| compound | space group | functional | remark | result |
|---|---|---|---|---|
| SrLaAgTe2S | Cmcm | r²SCAN + spin-orbit coupling | - | undoped conductivity over relaxation time (a, 600 K) 8.2e-05 ×10¹⁸ per Ω m s; undoped conductivity over relaxation time (a, 900 K) 0.0066 ×10¹⁸ per Ω m s; undoped conductivity over relaxation time (b, 600 K) 5.1e-05 ×10¹⁸ per Ω m s; undoped conductivity over relaxation time (b, 900 K) 0.0040 ×10¹⁸ per Ω m s; undoped conductivity over relaxation time (c, 600 K) 2.4e-05 ×10¹⁸ per Ω m s; undoped conductivity over relaxation time (c, 900 K) 0.0018 ×10¹⁸ per Ω m s |
| CdS | R3m | r²SCAN + spin-orbit coupling | - | undoped conductivity over relaxation time (a, 900 K) 0.00026 ×10¹⁸ per Ω m s; undoped conductivity over relaxation time (c, 900 K) 0.00026 ×10¹⁸ per Ω m s |
| 1T-ZrTe2 | P-3m1 | HSE06 + spin-orbit coupling | - | undoped conductivity over relaxation time (a, 300 K) 81 ×10¹⁸ per Ω m s; undoped conductivity over relaxation time (a, 600 K) 85 ×10¹⁸ per Ω m s; undoped conductivity over relaxation time (a, 900 K) 90 ×10¹⁸ per Ω m s; undoped conductivity over relaxation time (c, 300 K) 23 ×10¹⁸ per Ω m s; undoped conductivity over relaxation time (c, 600 K) 24 ×10¹⁸ per Ω m s; undoped conductivity over relaxation time (c, 900 K) 25 ×10¹⁸ per Ω m s |
| PtSnS4 | P2/m | r²SCAN + spin-orbit coupling | The undoped crystal's own electrons and holes change the coefficient by 10 μV/K or more up to 10¹⁸ per cm³ at 900 K, and the second set's often at heavier doping and lower temperature too. Those values hang on the gap, and on giving electrons and holes the same relaxation time. r2SCAN usually makes a gap too narrow. HSE06 gives these bands a gap of 1.82 eV | undoped conductivity over relaxation time (600 K) 5.5e-05 ×10¹⁸ per Ω m s; undoped conductivity over relaxation time (900 K) 0.0062 ×10¹⁸ per Ω m s |
| Zn2Sn2As3N | C2 | r²SCAN + spin-orbit coupling | The undoped crystal's own electrons and holes change the coefficient by 10 μV/K or more up to 10¹⁹ per cm³ at 300 K, up to 10²⁰ at 600 K and up to 10²⁰ at 900 K, and the second set's often at heavier doping and lower temperature too. Those values, of which some even have their sign reversed, hang on the gap, and on giving electrons and holes the same relaxation time. r2SCAN usually makes a gap too narrow. HSE06 gives these bands a gap of 0.27 eV | undoped conductivity over relaxation time (third, 300 K) 0.26 ×10¹⁸ per Ω m s; undoped conductivity over relaxation time (third, 600 K) 0.86 ×10¹⁸ per Ω m s; undoped conductivity over relaxation time (third, 900 K) 1.8 ×10¹⁸ per Ω m s |
| LuTe3 | Cmcm | r²SCAN + spin-orbit coupling | The undoped crystal's own electrons and holes change the coefficient by 10 μV/K or more up to 10²⁰ per cm³ at 300 K, up to 10²¹ at 600 K and up to 10²¹ at 900 K, and the second set's often at heavier doping and lower temperature too. Those values, of which some even have their sign reversed, hang on the overlap, and on giving electrons and holes the same relaxation time. r2SCAN can close a real gap | undoped conductivity over relaxation time (300 K) 710 ×10¹⁸ per Ω m s; undoped conductivity over relaxation time (600 K) 720 ×10¹⁸ per Ω m s; undoped conductivity over relaxation time (900 K) 720 ×10¹⁸ per Ω m s |
| AgCuO2 | C2/m | r²SCAN + spin-orbit coupling | The undoped crystal's own electrons and holes change the coefficient by 10 μV/K or more up to 10²⁰ per cm³ at 300 K, up to 10²¹ at 600 K and up to 10²¹ at 900 K, and the second set's often at heavier doping and lower temperature too. Those values, of which some even have their sign reversed, hang on the overlap, and on giving electrons and holes the same relaxation time. r2SCAN can close a real gap. HSE06 gives these bands a gap of 0.83 eV | undoped conductivity over relaxation time (best conducting, 300 K) 16 ×10¹⁸ per Ω m s; undoped conductivity over relaxation time (best conducting, 600 K) 40 ×10¹⁸ per Ω m s; undoped conductivity over relaxation time (best conducting, 900 K) 68 ×10¹⁸ per Ω m s; undoped conductivity over relaxation time (second, 300 K) 9.8 ×10¹⁸ per Ω m s; undoped conductivity over relaxation time (second, 600 K) 21 ×10¹⁸ per Ω m s; undoped conductivity over relaxation time (second, 900 K) 33 ×10¹⁸ per Ω m s |
| MgBeSn2As4 | I-4 | r²SCAN + spin-orbit coupling | The undoped crystal's own electrons and holes change the coefficient by 10 μV/K or more up to 10¹⁸ per cm³ at 900 K, and the second set's often at heavier doping and lower temperature too. Those values hang on the gap, and on giving electrons and holes the same relaxation time. r2SCAN usually makes a gap too narrow. HSE06 gives these bands a gap of 1.20 eV | undoped conductivity over relaxation time (600 K) 0.0013 ×10¹⁸ per Ω m s; undoped conductivity over relaxation time (900 K) 0.040 ×10¹⁸ per Ω m s |
| BaIr2B2 | I4/mmm | HSE06 + spin-orbit coupling | - | undoped conductivity over relaxation time (a, 300 K) 250 ×10¹⁸ per Ω m s; undoped conductivity over relaxation time (a, 600 K) 250 ×10¹⁸ per Ω m s; undoped conductivity over relaxation time (a, 900 K) 250 ×10¹⁸ per Ω m s; undoped conductivity over relaxation time (c, 300 K) 130 ×10¹⁸ per Ω m s; undoped conductivity over relaxation time (c, 600 K) 130 ×10¹⁸ per Ω m s; undoped conductivity over relaxation time (c, 900 K) 130 ×10¹⁸ per Ω m s |
| ZnWN2 | P6_3mc | r²SCAN + spin-orbit coupling | The undoped crystal's own electrons and holes change the coefficient by 10 μV/K or more up to 10¹⁹ per cm³ at 300 K, up to 10²⁰ at 600 K and up to 10²⁰ at 900 K, and the second set's often at heavier doping and lower temperature too. Those values, of which some even have their sign reversed, hang on the overlap, and on giving electrons and holes the same relaxation time. r2SCAN can close a real gap. HSE06 gives these bands a gap of 0.35 eV | undoped conductivity over relaxation time (300 K) 3.3 ×10¹⁸ per Ω m s; undoped conductivity over relaxation time (600 K) 6.5 ×10¹⁸ per Ω m s; undoped conductivity over relaxation time (900 K) 11 ×10¹⁸ per Ω m s |
| NdTe2 | P4/nmm | r²SCAN + spin-orbit coupling | The undoped crystal's own electrons and holes change the coefficient by 10 μV/K or more up to 10²⁰ per cm³ at 300 K, up to 10²¹ at 600 K and up to 10²¹ at 900 K, and the second set's often at heavier doping and lower temperature too. Those values, of which some even have their sign reversed, hang on the overlap, and on giving electrons and holes the same relaxation time. r2SCAN can close a real gap | undoped conductivity over relaxation time (300 K) 430 ×10¹⁸ per Ω m s; undoped conductivity over relaxation time (600 K) 430 ×10¹⁸ per Ω m s; undoped conductivity over relaxation time (900 K) 430 ×10¹⁸ per Ω m s |
| BiRe2O6 | C2/c | HSE06 + spin-orbit coupling | - | undoped conductivity over relaxation time (third, 300 K) 9.2 ×10¹⁸ per Ω m s; undoped conductivity over relaxation time (third, 600 K) 9.5 ×10¹⁸ per Ω m s; undoped conductivity over relaxation time (third, 900 K) 9.7 ×10¹⁸ per Ω m s |
| Ta3Ga2 | P4/mbm | HSE06 + spin-orbit coupling | - | undoped conductivity over relaxation time (300 K) 310 ×10¹⁸ per Ω m s; undoped conductivity over relaxation time (600 K) 300 ×10¹⁸ per Ω m s; undoped conductivity over relaxation time (900 K) 300 ×10¹⁸ per Ω m s |
| Cu2ZnSiTe3S | Cm | HSE06 + spin-orbit coupling | - | undoped conductivity over relaxation time (best conducting, 600 K) 0.00023 ×10¹⁸ per Ω m s; undoped conductivity over relaxation time (best conducting, 900 K) 0.013 ×10¹⁸ per Ω m s; undoped conductivity over relaxation time (second, 600 K) 0.00011 ×10¹⁸ per Ω m s; undoped conductivity over relaxation time (second, 900 K) 0.0062 ×10¹⁸ per Ω m s; undoped conductivity over relaxation time (third, 600 K) 8e-05 ×10¹⁸ per Ω m s; undoped conductivity over relaxation time (third, 900 K) 0.0047 ×10¹⁸ per Ω m s |